{"compound": "BiTeSe₄", "space_group": "#2", "method": "r2SCAN+D3(BJ)", "ΔE_f [eV per atom]": -0.09}
{"compound": "SrCaZn₂As₃", "space_group": "#2", "system": "neutral Zn-on-As antisite (7-fold site), 28-atom cell", "method": "DFT-HSE06", "computed occupied-unoccupied gap [eV]": 0.000}